formula  space group  functional  volume [Å³ per atom]
CsK2MgBr5  Immm  r²SCAN+rVV10  34.2
BaAg4In2  I4/mcm  r2SCAN meta-GGA  23.7